Simulation summary

Q: What does DFT-r2SCAN give for an Er atom occupying a Gd lattice site in A-type gadolinium oxide (sublattice concentration 1/12)?
A: The total magnetization of the cell is 80 Bohr magnetons and the maximum site-projected spin moment is 6.838 Bohr magnetons.

Task: estimate the DFT-HSE06 result for an In atom occupying an Au lattice site in orthorhombic Ga₃AuCa₄ (Pmm2, No. 25) (sublattice concentration 1/4).
Answer: average DOS within approximately ±0.4 eV of the Fermi level 0.492 states/eV per atom

Task: estimate the PET-OMat-S+D3(BJ) (machine-learned potential) result for orthorhombic LiNaCs₂TeSe (I2₁2₁2₁, No. 24).
Answer: formation energy per atom -1.1 eV per atom

Task: estimate the DFT-PBEsol result for monoclinic Ru₂Y₄Mg₃ (P2/m, No. 10).
Answer: formation energy per atom -0.2 eV per atom

Task: estimate the EAM (force field) result for orthorhombic NiPdCo₄(010) surface (Amm2, No. 38) (7.6 Å thin film).
Answer: specific surface energy 2.0 J/m2

Task: estimate the DFT-PBEsol result for monoclinic Pt₇Mg₃(100) surface (C2/m, No. 12) (20.8 Å thin film).
Answer: electron work function 4.2 eV

Task: estimate the DFT-r2SCAN result for a film, in (001) orientation, of NiIr₂ (~12 Å thick ({110} of the parent cubic lattice)).
Answer: average DOS within approximately ±0.2 eV of the Fermi level 1.354 states/eV per atom

Q: What does DFT (LDA) give for monoclinic AgNaF₂(100) surface (C2/m, No. 12) (5.4 Å thin film)?
A: The electron affinity (EA) is 4.0 eV.

Q: What does SOGGA give for a two-dimensional structure of monoclinic Ta₂MnS₆ (C2/m, No. 12) (2 layers thick)?
A: The average DOS within approximately ±0.2 eV of the Fermi level is 0.308 states/eV per atom, the near-EF spin polarization is -62.09 % and the maximum site-projected spin moment is 1.567 Bohr magnetons.

Task: estimate the DFT-PBEsol result for the neutral O interstitial in orthorhombic RhNbP (Pnma, No. 62) (24-atom supercell, elemental reference states).
Answer: ΔEf -0.2 eV

Task: estimate the DFT-PBEsol result for an Au atom occupying a Bi lattice site (site 2 of 2) in rhombohedral barium bismuthate (sublattice concentration 1/6).
Answer: energy of substitution 3.1 eV

Q: What does optB88-vdW give for Nb substituting for Ta in TaW2Mo (P4/mmm) (1 in 8) (remark: doubtful: it includes the strain energy of another functional's geometry)?
A: The energy of substitution is 0.2 eV.

Task: estimate the DFT-PBEsol result for a neutral vacant Cr site (site 2 of 3) in trigonal AlCr₇VTa₃ (P3m1, No. 156) (cell size N_atoms = 36).
Answer: average DOS within approximately ±0.4 eV of the Fermi level 0.936 states/eV per atom

Q: What does rev-vdW-DF2 give for a Ga atom occupying a Si lattice site in tetragonal Re₄YSi₂ (P4₂/mnm, No. 136) (sublattice concentration 1/8)?
A: The average DOS within approximately ±0.4 eV of the Fermi level is 0.471 states/eV per atom.

Q: What does r²SCAN+D3(BJ) give for a C atom occupying an As lattice site in orthorhombic CaSr₂NAs (Imma, No. 74) (sublattice concentration 1/6)?
A: The energy of substitution is 6.0 eV.

Q: What does evGW0@r²SCAN give for rhombohedral PbMgF₆ (R3̄, No. 148) (remark: doubtful)?
A: The computed largest energy gap near the Fermi level is 7.296 eV.

Q: What does PET-OMat-S+D3(BJ) (machine-learned potential) give for a sheet of Hf3Zr2SSe9 (Cm) (2 layers)?
A: The cleavage energy Ecl is 0.4 J/m2.

Task: estimate the DFT-PBEsol result for Cs2Ga2As2O (C2/m).
Answer: polycrystalline shear modulus in the Voigt-Reuss-Hill approximation 20.19 GPa, Young's modulus (Voigt–Reuss–Hill average) 49.56 GPa, νH 0.227, aggregate compressional wave velocity VP 3.309 km s⁻¹, S-wave velocity of the polycrystalline material 1.966 km s⁻¹ and ΘD (elastic) 219.0 K

Task: estimate the DFT-r2SCAN result for a neutral vacant I site (site 3 of 3) in monoclinic Y₂I₃ (C2/m, No. 12) (cell size N_atoms = 30).
Answer: total magnetization of the cell 1 Bohr magnetons and maximum site-projected spin moment 0.166 Bohr magnetons

Q: What does HLE17 give for a N atom occupying an O lattice site in monoclinic cesium trifluoromethoxide (P2₁/c, No. 14) (sublattice concentration 1/4)?
A: The computed E_LUMO − E_HOMO is 2.145 eV.

Q: What does DFT-PBEsol give for a Se atom occupying a N lattice site (2-fold site) in orthorhombic CaN₆ (Fddd, No. 70) (sublattice concentration 1/36)?
A: The computed E_LUMO − E_HOMO is 0.666 eV.

Q: What does DFT-HSE06 give for the (10-10) surface of HfPtAl (P-62m) (6.1 Å film) (remark: doubtful: it includes the strain energy of another functional's geometry)?
A: The specific surface energy is 2.3 J/m2.

Task: estimate the DFT-PBEsol result for a Ge atom occupying a N lattice site in orthorhombic NbSrNO₂ (Ima2, No. 46) (sublattice concentration 1/6) (remark: doubtful).
Answer: total magnetization of the cell 0.500 Bohr magnetons and maximum site-projected spin moment 0.114 Bohr magnetons

Task: estimate the DFT-r2SCAN result for hexagonal Cu₃Ni(112̄0) surface (P6̄m2, No. 187) (3.7 Å thin film) (remark: doubtful: it includes the strain energy of another functional's geometry).
Answer: specific surface energy 1.9 J/m2